DFT results

With r²SCAN, we obtain for the Ru-Zn compound RuZn₆ in Pm-3 a ρ of 7.53 g cm⁻³, a signed distance to the hull of all other phases (positive above) of 268 meV per atom, a cohesive energy (E_coh) of 2.04 eV/atom and a N(E_F) of 0.45 per eV per atom. Calculations on monoclinic Ga2S3 in Cc with derived from AMSET without the carriers' screening of phonons (r2SCAN's bands fitted to HSE06's, with spin-orbit coupling), and from the phonons' Boltzmann equation (r2SCAN) yield a peak n-type ZT at 600 K with the lattice thermal conductivity scaled from 300 K of 0.046. With r²SCAN, we obtain for the (0 0 1) surface plane of yttrium molybdenum germanide Y₂Mo₃Ge₄ in Pnma an E_vac − E_F of 3.9 eV. With r2SCAN+rVV10, we obtain for the (1 0 -1) surface plane of imiterite (Ag₂HgS₂) a γ_surf of 0.6 J/m^2. Calculations on La3SbN2 in Pmmn with r2SCANh yield a cell volume per atom of 25 Å³ per atom. Calculations on Ti6SnSb in Pm-3 (wavelength: 633, thickness: 10) with PBEsol yield a minimum plasma energy over polarizations of 3.50 eV, a middle principal plasma frequency normalised by the highest of 1, a reflectance (633 nm) of 59 %, a localized surface plasmon resonance quality factor −ε_1/ε_2 at 633 nm of 0.43, a CIELAB lightness of 75 and an a* of 8. With r2SCAN+U, with HSE06's ε∞, we obtain for the zinc iron gallium oxide Zn₂Fe₃GaO₈ in R-3m a low-frequency dielectric constant of 14. With perturbation theory (r2SCAN), we obtain for KAgZrTe3 in P21/m a clamped-ion permittivity ε_∞ used for AMSET transport calculations of 9.8. Calculations on the strontium nickel oxide SrNi₄O₈ in R-3m (temperature: 300) with Boltzmann equation in PET-OMat, on a structure that the potential relaxed and DFT didn't yield a phonon ⟨Γ/ω⟩ at 300 K (MLIP, BTE) of 1.74 %, a relative coherence contribution to the lattice thermal conductivity at 300 K (BTE, machine-learned potential) of 7.86 %, a 4ph share of the total scattering rate of heat-carrying phonons at 300 K (phonon BTE with an ML potential) of 1.8 % and a MFP below which phonons contribute 50% of κ_lat at 300 K (ML potential, BTE) of 12.1 nm. With r²SCAN, we obtain for the (023) surface of Zr4TlC2 in Cmcm an E_vac − E_F of 3.6 eV. With r²SCAN, we obtain for the calcium titanium oxide CaTi₄O₉ in P4/n a ρ of 3.66 g cm⁻³, a signed distance to the hull of all other phases (positive above) of 114 meV per atom and a cohesive energy (E_coh) of 6.57 eV/atom. With PBEsol, we obtain for the (2 2 1) surface plane of U-Mn compound UMn in Fd-3m a γ_surf of 2.5 J/m^2. With HSE06, we obtain for La2N2S in C2/c a lattice thermal conductivity κ_a at 300 K (Boltzmann transport, HSE06 hybrid functional) of 2.54 W/(m K), a phononic thermal conductivity κ_ph parallel to the crystallographic b axis at 300 K from the BTE at the HSE06 level of 2.75 W/(m K), a c-axis κ_l at T = 300 K obtained by solving the BTE at the HSE06 level of 2.84 W/(m K), a mean free path above which phonons carry half of the heat at 300 K (Boltzmann transport, HSE06) of 20.8 nm, a κ_L,avg (300 K, isotopically pure, BTE, HSE06) of 2.76 W/(m K) and a proportion of heat-carrying phonon scattering due to 4-phonon interactions at 300 K (Peierls-Boltzmann equation, HSE06 hybrid functional) of 8.6 %. With r²SCAN, we obtain for the (2 0 -1) surface plane of uranium nickel germanide U₂NiGe₂ in C2/m an E_vac − E_F of 2.7 eV. With HSE06, we obtain for the sodium lithium thorium sulfide Na₃LiTh₂S₆ in C2/m a magnetic moment of 0.0 μB per atom. Calculations on the scandium tungsten oxide ScWO₄ in Cmmm with r2SCAN+U yield a r2SCAN+U BTE phonon MFP at 50% thermal conductivity accumulation at 300 K of 37.0 nm and a relative weight of four-phonon processes in the scattering of heat-conducting phonons at 300 K (r2SCAN+U Boltzmann transport) of 5.1 %.